First-principles data

crystal; theory; result
tetragonal NbPd3(001) on a zircon-type NbBO4(110) substrate; r2SCAN+rVV10; "shortest nearest-neighbor distance across the interface 1.98 angstrom; dipole-induced potential shift at the interface -0.708 eV"
α-Al(100) on a sodalite-type Ca4Al6O13(100) substrate; r2SCAN+rVV10; "shortest nearest-neighbor distance across the interface 1.79 angstrom; dipole-induced potential shift at the interface 1.76 eV"
cubic FeCo(110) on a cubic CdS(110) substrate; r2SCAN+rVV10; "shortest nearest-neighbor distance across the interface 2.35 angstrom; dipole-induced potential shift at the interface 0.510 eV"
fcc Cu(100) on a cubic RbF(100) substrate; r2SCAN+rVV10; "shortest nearest-neighbor distance across the interface 2.19 angstrom; dipole-induced potential shift at the interface 2.48 eV"
tetragonal HgCdTe2(001) [zincblende (100)] on a hexagonal CrSi2(10-10) substrate; r2SCAN+rVV10; shortest nearest-neighbor distance across the interface 2.66 angstrom
pyrite-type PdAs2(100) on a hexagonal YCuO2(11-22) substrate; r2SCAN+rVV10; "shortest nearest-neighbor distance across the interface 1.80 angstrom; dipole-induced potential shift at the interface 1.76 eV"
face-centered cubic Pd(110) on an emplectite BiCuS2(100) substrate, fit 2; r2SCAN+rVV10; "shortest nearest-neighbor distance across the interface 2.27 angstrom; dipole-induced potential shift at the interface 0.513 eV"
cubic CoSi(111) on an orthorhombic BaI2(001) substrate; r2SCAN+rVV10; "shortest nearest-neighbor distance across the interface 2.53 angstrom; dipole-induced potential shift at the interface 1.52 eV"